When Ba2FeTaO6 (P4/mmm) (no spin) is calculated with DFT (PBE) (remark: doubtful), the density of states N(E) averaged over approximately EF ± 0.4 eV is 0.553 states/eV per atom.

We ran WC on orthorhombic SrIrCd₄ (Pmma, No. 51) (+3% biaxial strain in the (001) plane) and found that its density of states N(E) averaged over approximately EF ± 0.4 eV is 0.449 states/eV per atom.